DFT results

Within HSE06-D3//r²SCAN+rVV10, adsorbed COS on hydroxylated anatase-TiO2(001), 4.7 terminal OH/nm² (molecular adsorbate, areal density 0.78 nm⁻²) (remark: not checked against measurements; the real surface's reconstruction is left out) is found to have a ΔE_ads (negative means binding) of -0.49 eV.